## InZr$_{3}$N [Cmcm, no. 63], dilute Pd impurity
DFT (r2SCAN) results
heat of solution of Pd: -1.03 eV
heat of solution of Pd at saturation: 0.54 eV
change of volume by one atom of Pd: -6.5 Å³

## W$_{3}$O$_{8}$ [Cmmm, no. 65]
DFT (r2SCAN) results
formation energy: -2.23 eV per atom
lab value: W3O8 (monoclinic): formation enthalpy -2274 kJ/mol, or -2.143 eV/atom (298 K)

## Ir$_{6}$Ni$_{5}$ [P$\bar{1}$, no. 2]
DFT (r2SCAN) results
remark: the magnetic order is undecided
net magnetic moment: 0.25 μB per atom

## Ga$_{2}$Te$_{3}$ [Cc, no. 9], (010) surface plane
DFT (r2SCAN) results
ionization potential: 5.11 eV